Simulation summary

Zr₂LaNaO₆ [Amm2, No. 38], at the lattice parameters of NaLaTi₂O₆ by GGA-PBEsol -> mean distance to the nearest neighbour 2.044 Å, mean distance from the Zr site to its 6 nearest neighbours 1.977 Å
SbP₄TaO₁₀ [Pc, No. 7] by GGA-PBE -> lattice constant a 7.875 Å, lattice constant b 10.07 Å, lattice constant c 6.765 Å, density 3.956 g/cm³, mean distance to the nearest neighbour 1.675 Å, β of the conventional cell 113.5 °
ordered W₀.₅Mo₀.₅Se₂, sheet, in-plane εxx = εyy = +1% by PBE+SOC -> electron affinity 4.0 eV
CoCu3Al8 [C2] by optB88-vdW (remark: doubtful: it includes the strain energy of another functional's geometry) -> energy of formation -0.2 eV per atom
SnPb₃O [Pm3̄m, No. 221] by GGA-PBEsol -> lowest optical phonon at the zone centre (negative if imaginary) 31.65 cm⁻¹
AgAl3 [P4/mmm], on the lattice of CoAl3 by EAM (force field) -> lowest optical phonon at the zone centre (negative if imaginary) 125.1 cm⁻¹
YScN₂ [C2, No. 5] by r²SCAN+D3(BJ) -> hole mass (harmonic mean over directions) 0.376 m_e
thallium gallium sulfide (TlGaS₂), sheet, in-plane εxx = εyy = -1% by HSE06@PBE (remark: doubtful) -> electron affinity 4.9 eV
Sb₄AlP₂As₃ [I4̄m2, No. 119], at the lattice parameters of In₄AlP₂As₃ by HSEsol -> calculated band gap 0.0 eV
Ni3Cu3Sn2 [P-6m2], +3% shear strain between [11-20] and [1-100] by GGA-PBEsol -> mean distance to the nearest neighbour 2.554 Å, shortest distance from Sn to its first shell of neighbours 2.638 Å, longest distance from Sn to its first shell of neighbours 2.710 Å
MgZnSn2O6 [R3] by LDA -> lowest optical phonon at the zone centre (negative if imaginary) 135.5 cm⁻¹, mean electronic relative permittivity 4.220, long-wavelength refractive index (mean over directions) 2.054, birefringence (extraordinary less ordinary index) -0.078
ordered BeSe₀.₇₅S₀.₂₅ [P4̄3m, No. 215], biaxially strained by -2% in the (111) plane by LDA -> volume 15 Å³ per atom
B2 NiAl [Pm-3m], +2.4% uniaxial strain along [001] by GGA-PBEsol -> lowest optical phonon at the zone centre (negative if imaginary) 298.6 cm⁻¹
Mn₂Sr₃O₈ [R3̄m, No. 166] by LAK -> net moment 0.3 μB per atom
NiPdCoRu [Pmmm, No. 47] by PET-OMat-S (machine-learned potential) -> bulk modulus 189 GPa
full-Heusler Ru₂TaAl by GGA-PBE -> bulk modulus 243 GPa
AlCuNb₂ [Pmmm, No. 47] by GGA-PBEsol (remark: doubtful) -> mean Fermi velocity 3.555 10⁵ m/s
ordered Ta₀.₅Nb₀.₅P [Imm2, No. 44] by LDA -> energy of formation -1.1 eV per atom
SnCdMg₃SiO₈ [R3m, No. 160] by r²SCAN+D3(BJ)-ATM -> volume 11 Å³ per atom
1T-tin(IV) sulfide, +1% strain applied along the [11̄00] axis by r²SCAN+D3(BJ) -> energy relative to the unstrained cell 0.859 meV/atom, uniaxial stress, positive in tension 1.232 GPa
cubic Laves phase Ir₂Sr by optB88-vdW -> density of states within about 0.2 eV of the Fermi level 1.040 states/eV per atom
Al₅Ru₃Mo₃ [Cm, No. 8] by GGA-PBEsol -> energy of formation -0.2 eV per atom
ordered BeI₁.₂₅Br₀.₇₅ [P1, No. 1], pressure: 1.5 GPa by PBEsol+D3(BJ)+SOC -> hole mass (harmonic mean over directions) 0.673 m_e
ZrSi3O8 [C2], +3% shear strain between [010] and [100] by GGA-PBEsol -> energy relative to the unstrained cell 1.135 meV/atom, shear stress 0.709 GPa